At the r2SCAN+rVV10 level, a 5-layer stack of BN in Ab Bc Cb Bc Ca stacking (stacking written from the bottom layer up, anion sites capitalized) (remark: not checked against measurements) shows an interlayer binding energy (per interface) of 21.44 meV/Å², an electrostatic potential step (vacuum above minus below) of 240.7 mV and an out-of-plane 2D polarization (positive upward) of 2.131 pC/m.
At the r2SCAN+rVV10 level, a 5-layer stack of WS2 in AbA CaC AbA BcB CaC stacking (stacking written from the bottom layer up, anion sites capitalized) (remark: not checked against measurements) shows an interlayer binding energy (per interface) of 22.31 meV/Å².
According to r2SCAN+rVV10, a 5-layer stack of WSe2 in AbA BcB AbA BaB CbC stacking (stacking written from the bottom layer up, anion sites capitalized) (remark: not checked against measurements) has an interlayer binding energy (per interface) of 22.05 meV/Å², an electrostatic potential step (vacuum above minus below) of 48.6 mV and an out-of-plane 2D polarization (positive upward) of 0.430 pC/m.
According to r2SCAN+rVV10, a 5-layer stack of MoS2 in AbA BaB CbC BcB CbC stacking (stacking written from the bottom layer up, anion sites capitalized) (remark: not checked against measurements) has an interlayer binding energy (per interface) of 22.30 meV/Å², an electrostatic potential step (vacuum above minus below) of 56.9 mV and an out-of-plane 2D polarization (positive upward) of 0.504 pC/m.